Simulation summary

HSE06+D3 run on CGa4Cl6O (R3m), 1 GPa finished: calculated Eg = 3.59 eV
rev-vdW-DF2 run on ZrNbMn4 (F-43m), spins up-up-down-down finished: electronic DOS in a window of about ±0.2 eV centered on the Fermi energy = 1.806 states/eV per atom, maximum site-projected spin moment = 0.000 μB
PBEsol run on WIrCo2 intermetallic (Cmcm), biaxially strained by -0.8% in the (010) plane finished: electronic DOS in a window of about ±0.2 eV centered on the Fermi energy = 0.787 states/eV per atom, spin polarization P close to the Fermi level = 1.19 %, maximum site-projected spin moment = 0.261 μB, energy difference ΔE with respect to the unstrained lattice = 3.347 meV per atom, mean in-plane normal stress in the tension-positive convention = -5.404 GPa
r²SCAN run on titanium gallium carbide Ti6Ga2C (P4/mmm) finished: elastic stiffness coefficient c33 = 202.9 GPa, elastic stiffness coefficient c44 = 86.97 GPa, Poisson's ratio from the Hill-averaged bulk and shear moduli = 0.255, longitudinal acoustic velocity (polycrystalline average) = 6.835 km/s, transverse acoustic velocity vT in polycrystalline form = 3.919 km/s, θD from elastic constants = 523.9 K